cubic RuPdP (F-43m) was studied in r²SCAN, where its N(E) within ~0.2 eV of E$_F$ equals 0.382 states/eV per atom and its average Fermi velocity equals 7.428 10⁵ m/s.
monoclinic HfSn$_2$Te$_6$ (C2/m) (uniaxial strain ε = -1.5% along [001]) was studied in HSE06+D3(BJ) (remark: doubtful), where its N(E) within ~0.2 eV of E$_F$ equals 0.293 states/eV per atom.